Calculated properties

* wurtzite cadmium selenide in P63mc, #186: RPBE electronic permittivity 7.44 [measured: electronic permittivity = 5.8 (optical dielectric constant)]
* V4KO10 in Cmcm, #63: HSEsol spin moment of V 0.37 μB
* antifluorite diberyllium boride: r2SCANh bulk modulus 150 GPa [measured: bulk modulus = 152 GPa (ceramic, contains BeO and BeB2 impurities, some porosity)]
* cubic KTO: r2SCAN meta-GGA (remark: the highest of several) LO phonon at Γ 807 cm⁻¹